Within r2SCAN+SOC, a neutral Y vacancy in Y2PtNi3Si4 (P-4m2) (30-atom cell) is found to have an electronic density of states near the Fermi level (within about 0.4 eV) of 0.464 states/eV per atom.
MnFe₃Co₁₀ (No. 6) was studied in PBEsol (remark: doubtful), where its electronic density of states near the Fermi level (within about 0.4 eV) equals 1.319 states/eV per atom, its spin polarization near E_F equals -31.18 %, its highest spin moment of any atom equals 1.670 μB and its ΔH_mix relative to Mn₂Co₅ (R3̄m) and Fe₂Co₅ (R3̄m) equals -10.41 meV per atom.
Within AM05, Biᵢ⁰ in Ru₂BiO₆ (No. 162) (supercell size: 27 atoms) is found to have an electronic density of states near the Fermi level (within about 0.4 eV) of 0.669 states/eV per atom.
Ni(Ga)⁰ in Fe₂IrCo₂NiGa₂ (No. 115) (supercell size: 32 atoms) was studied in BEEF-vdW, where its electronic density of states near the Fermi level (within about 0.4 eV) equals 0.672 states/eV per atom, its spin polarization near E_F equals -38.77 % and its highest spin moment of any atom equals 2.784 μB.